PBEsol run on Si(111) with a full monolayer of H in on-top sites, band of the Hf-N stretch of N bonded to two C and Hf (mixed with the rock of CH3 bonded to C; skeletal bend at N bonded to two C and Hf; 2 modes per cell) at the reacting site after the step Si-H* + Hf(NEtMe)4 → Si-Hf(NEtMe)3* + HNEtMe, cell covering 1.2 square nanometres (remark: not checked against measurements; the product may have lower forms) finished: infrared intensity (per cell, field normal to the surface) = 0.0 km/mol
PBEsol run on OH-terminated amorphous SiO2 (4.1 OH nm⁻²), band of the umbrella of CH3 bonded to C (2 modes per cell) at the reacting site after the step O-H* + O-Hf(NEtMe)3* → (O)2Hf(NEtMe)2* + HNEtMe (earlier: Hf(NEtMe)4 binds at O-H and loses NEtMe as HNEtMe), cell covering 1.5 square nanometres (remark: not checked against measurements; one small patch, and a learned potential made the glass; the product may have lower forms) finished: infrared intensity (per cell, field normal to the surface) = 11 km/mol